Task: estimate the PBEsol result for PtNi3 (Cmmm).
Answer: density of states within about 0.4 eV of the Fermi level 1.500 states/eV per atom, spin polarisation near the Fermi level -52.27 % and largest spin moment on one atom 0.722 μB

Task: estimate the HSE12s result for a neutral Pt-site vacancy (VPt) in Mo6PtAg (Pm-3) (supercell size: 32 atoms).
Answer: density of states within about 0.4 eV of the Fermi level 0.713 states/eV per atom